Within r2SCAN+U, KTl2UI6 (space group R3) is found to have an average second-order on-site IFC of K atoms of 23 N/m, an average second-order on-site IFC of Tl atoms of 20 N/m, an average second-order on-site IFC of U atoms of 105 N/m and an average second-order on-site IFC of I atoms of 33 N/m.
AlGaZnO4 (space group Imma) was studied in DFT-r2SCAN, where its average second-order on-site IFC of Zn atoms equals 187 N/m, its average second-order on-site IFC of Ga atoms equals 313 N/m, its average second-order on-site IFC of Al atoms equals 311 N/m and its average second-order on-site IFC of O atoms equals 257 N/m.
Sr2NiWO6 (space group I4/m) was studied in r2SCAN+U, where its average second-order on-site IFC of Sr atoms equals 100 N/m, its average second-order on-site IFC of Ni atoms equals 195 N/m, its average second-order on-site IFC of W atoms equals 650 N/m and its average second-order on-site IFC of O atoms equals 210 N/m.
Within DFT-r2SCAN, VTi7N8 (space group Fm-3m) is found to have an average second-order on-site IFC of Ti atoms of 197 N/m, an average second-order on-site IFC of V atoms of 186 N/m and an average second-order on-site IFC of N atoms of 241 N/m.
IrRuSrO6 (space group P312) was studied in DFT-r2SCAN, where its average second-order on-site IFC of Sr atoms equals 80 N/m, its average second-order on-site IFC of Ru atoms equals 548 N/m, its average second-order on-site IFC of Ir atoms equals 665 N/m and its average second-order on-site IFC of O atoms equals 206 N/m.
PbBiO5P (space group P-1) was studied in DFT-r2SCAN, where its average second-order on-site IFC of Pb atoms equals 86 N/m, its average second-order on-site IFC of Bi atoms equals 222 N/m, its average second-order on-site IFC of P atoms equals 945 N/m and its average second-order on-site IFC of O atoms equals 266 N/m.
Cu2HgO4 (space group I41/amd) was studied in DFT-r2SCAN, where its average second-order on-site IFC of Cu atoms equals 417 N/m, its average second-order on-site IFC of Hg atoms equals 102 N/m and its average second-order on-site IFC of O atoms equals 214 N/m.
ZrSeS (space group P21/m) was studied in r2SCAN+rVV10, where its average second-order on-site IFC of Zr atoms equals 161 N/m, its average second-order on-site IFC of Se atoms equals 116 N/m and its average second-order on-site IFC of S atoms equals 125 N/m.
diselenium pentoxide (Se2O5) (space group P21/c) was studied in r2SCAN+rVV10, where its average second-order on-site IFC of Se atoms equals 667 N/m and its average second-order on-site IFC of O atoms equals 253 N/m.
ErAgTe2 (space group P-421m) was studied in r2SCAN+rVV10, where its average second-order on-site IFC of Ag atoms equals 37 N/m, its average second-order on-site IFC of Er atoms equals 97 N/m and its average second-order on-site IFC of Te atoms equals 97 N/m.
WSn3O6 (space group C2/c) was studied in r2SCAN+rVV10, where its average second-order on-site IFC of Sn atoms equals 148 N/m, its average second-order on-site IFC of W atoms equals 733 N/m and its average second-order on-site IFC of O atoms equals 208 N/m.
yttrium(III) telluride (Y2Te3) (space group Fddd) was studied in r2SCAN+rVV10, where its average second-order on-site IFC of Y atoms equals 102 N/m and its average second-order on-site IFC of Te atoms equals 86 N/m.